Computed values

Within optB88-vdW, In2Ga2SSe3 (P3m1, trigonal) ((0001) biaxial strain, ε = -3%) is found to have a calculated direct gap E_g,dir of 1.036 eV.
Within HSE06@PBE, a 2D sheet of MoTe2 (molybdenum telluride) is found to have a calculated direct gap E_g,dir of 1.669 eV.
AgYO2 (silver yttrium oxide) (P63/mmc, hexagonal) ((11-20) biaxial strain, ε = -0.5%) was studied in LDA, where its calculated direct gap E_g,dir equals 2.908 eV.
Within GGA-PBEsol, K4HI3 (P4/mmm) (on the lattice of K4HBr3) is found to have a calculated direct gap E_g,dir of 3.662 eV.
Within PBE0@PBE, cotunnite HfO2 is found to have a calculated direct gap E_g,dir of 5.863 eV. Measurements on HfO2 (phase not stated) find a smallest direct gap of 5.9 eV.
Within GGA-PBEsol, elpasolite Cs2NaYF6 (Fm-3m, cubic) is found to have a calculated direct gap E_g,dir of 7.103 eV.
Within HSE06, HfSi2O6 (C222) is found to have a calculated direct gap E_g,dir of 6.929 eV.
Li2GeMoO6 (R-3, rhombohedral) (pressure: 2 GPa) was studied in HSE06@PBE, where its calculated direct gap E_g,dir equals 4.380 eV.